{"compound": "zinc-blende AlAs", "space_group": "F-43m", "system": "carbon substitutional on arsenic adjacent to a tellurium substitutional on arsenic (CAs–TeAs), charge 0, atom: Te with 4 Al at 2.67 to 2.77 Å, part of the defect", "method": "r2SCAN ΔSCF", "remark": "such values missed their lab check, which had only other elements; one k-point can split like atoms by about 0.3 eV", "core-level Te 3d binding-energy shift (relative to Te on As's site at charge +1) [eV]": -0.38, "initial-state part of the Te 3d shift (relative to Te on As's site at charge +1) [eV]": -0.37, "final-state (screening) part of the Te 3d shift (relative to Te on As's site at charge +1) [eV]": -0.01}